DFT results

At the GAM level, a Pb$_{K}$ center in rhombohedral perovskite KNbO$_{3}$ (substituted fraction x = 1/7) (remark: doubtful: it includes the strain energy of another functional's geometry) shows an energy of substitution of 2.80 eV. According to DFT-r2SCAN, a Mn$_{Cu}$ center (5-fold site) in Sr$_{2}$MgCu$_{3}$As$_{4}$ [#21] (substituted fraction x = 1/9) has a unit-cell edge length a of 6.211 Å, a unit cell dimension b of 6.189 Å, a unit-cell parameter c of 10.36 Å, an average distance from the impurity site to the 5 nearest atoms of 2.524 Å and a relative change in volume per atom of 1.272 %. At the DFT-PBEsol level, Ag$_{8}$Sb(100) [#139] (4.3 Å thick layer) shows a surface energy σ of 1.12 J/m^2. According to DFT-PBEsol, a Bi$_{Sc}^{0}$ center (site 2 of 2) in Sc$_{2}$BiTe [#160] (28-atom supercell) has an electronic density of states near the Fermi level (within about 0.4 eV) of 0.581 states/eV per atom. At the DFT-PBEsol level, Sc2CuGa2 [C2/m] shows a K$_{0}$ of 96 GPa. According to r2SCAN+SOC, HfTa$_{2}$Nb$_{2}$(0001) [#166] (9.5 Å thick layer) has a WF of 4.01 eV. According to DFT-r2SCAN, a Li$_{i}^{0}$ center in Sc$_{2}$PAs [#166] (28-atom supercell) has a maximum host-atom displacement of 0.184 Å. According to DFT-PBEsol, PdRu$_{6}$ [#12] has an electronic density of states near the Fermi level (within about 0.4 eV) of 1.082 states/eV per atom.